Calculated properties

formula; symmetry; method; states at the Fermi level [per eV per atom]
Y-Fe-Al compound Y₃Fe₆Al₂; Im3̄m; r²SCAN; 0.64
SrNi5Si2; Immm; r²SCAN; 0.54
La₆SbAs₂Te₃; C2/m; r²SCAN+rVV10; 0.42
Y-Ni-Ru compound Y₃Ni₂Ru; P4/mmm; r²SCAN; 0.51
Cu-Ag compound Cu₄Ag; P4/nmm; r²SCAN; 0.28
Ni₆In₂N (nickel indium nitride); P4/mmm; r²SCAN; 0.70
ScNbGaC (scandium niobium gallium carbide); P6̄m2; r²SCAN; 0.32
BaPdSnGe₂ (barium palladium tin germanide); I4mm; r²SCAN; 0.35
Zr₂Ru₃Si₄ (zirconium ruthenium silicide); C2/c; r²SCAN; 0.31
Sn₂Se₂S; Cmc2₁; r²SCAN+rVV10; 0.46
Sr-Mg-Pd compound SrMgPd; P4/nmm; r²SCAN; 0.36
ZrTiGe (zirconium titanium germanide); P6̄2m; r²SCAN; 0.55